Computed values

Compound, Space group, System, Functional, Result
RuO2, P42/mnm, -, OFR2, R(589 nm) 44.05 %; 589 nm refractive index 0.628; optical extinction coefficient at a wavelength of 589 nm 1.356; 193 nm refractive index 2.259; optical extinction coefficient at a wavelength of 193 nm 1.330
In3B2SbAs4, Imm2, -2.4% uniaxial strain along [100], PET-OMAD-S (machine-learned potential), strain energy 3.043 meV per atom; axial stress under uniaxial loading (tensile positive) -1.722 GPa
monoclinic MnBSn, #11, -, DFT-r2SCAN, calculated electronic band gap 0.00 eV
CsCl-type HfRu, -, +1.5% uniaxial strain along [111], BLYP, D(E) averaged from about 0.2 eV below to about 0.2 eV above EF 0.278 states/eV per atom; Fermi velocity averaged over the Fermi surface 6.007 10⁵ m/s; strain energy 2.019 meV per atom; axial stress under uniaxial loading (tensile positive) 2.405 GPa